Within DFT (LDA), the (0001) surface of RhPd2 [P-3m1] (film thickness 6.7 Å) is found to have a WF of 5.4 eV.

Within DFT (LDA), a freestanding sheet of SnCrTe3 is found to have a WF of 4.9 eV.